Within B2GP-PLYP-D3(BJ)//ωB97X-D3(BJ), the gas-phase dissociative ionization e⁻ + CH3CF=CH2 → CH2=CF⁺ + CH3 + 2 e⁻ (parent molecule: 2-fluoropropene) (remark: this method's mean absolute error is over its lab check's limit) is found to have a thermochemical threshold energy at 0 K of 13.25 eV.